Computed values

* Cd2SnSiAs4 [I-4]: Boltzmann equation in r2SCAN off-diagonal fraction κOD/κL at 300 K (BTE, r2SCAN) 1.19 %, lattice thermal conductivity anisotropy ratio κ_max/κ_min at 300 K (BTE, r2SCAN) 1.11, lowest principal lattice thermal conductivity at 300 K from the phonon Boltzmann equation with r2SCAN force constants 5.67 W/(m K), average phonon linewidth-to-frequency ratio at 300 K from the Boltzmann transport equation with r2SCAN 1.21 %, r2SCAN direction-averaged lattice thermal conductivity κL at 300 K 6.09 W/(m K)
* Cd3Zr2O7 [Cmc21]: Boltzmann equation in r2SCAN off-diagonal fraction κOD/κL at 300 K (BTE, r2SCAN) 27.93 %, lattice thermal conductivity anisotropy ratio κ_max/κ_min at 300 K (BTE, r2SCAN) 1.20, lattice thermal conductivity along the least conductive direction at 300 K (r2SCAN) 1.90 W/(m K), average phonon linewidth-to-frequency ratio at 300 K from the Boltzmann transport equation with r2SCAN 3.79 %, r2SCAN BTE lattice thermal conductivity at 300 K, averaged over x, y and z 2.09 W/(m K)
* Ga3SiCN3 [Pm]: Boltzmann equation in r2SCAN off-diagonal fraction κOD/κL at 300 K (BTE, r2SCAN) 0.06 %, lattice thermal conductivity anisotropy ratio κ_max/κ_min at 300 K (BTE, r2SCAN) 1.26, lowest principal lattice thermal conductivity at 300 K from the phonon Boltzmann equation with r2SCAN force constants 120.88 W/(m K), average phonon linewidth-to-frequency ratio at 300 K from the Boltzmann transport equation with r2SCAN 0.29 %, r2SCAN direction-averaged lattice thermal conductivity κL at 300 K 133.26 W/(m K)
* cadmium diarsenide [I4122]: Boltzmann equation in r2SCAN+rVV10 off-diagonal fraction κOD/κL at 300 K (BTE, r2SCAN) 3.00 %, lattice thermal conductivity anisotropy κ_max/κ_min at 300 K (dispersion-corrected r2SCAN) 2.03, lowest directional κL at 300 K (r2SCAN+vdW) 2.72 W/(m K), mean fractional phonon linewidth ⟨Γ/ω⟩ at T = 300 K from vdW-corrected r²SCAN 1.8 %, r2SCAN BTE lattice thermal conductivity at 300 K, averaged over x, y and z 3.65 W/(m K)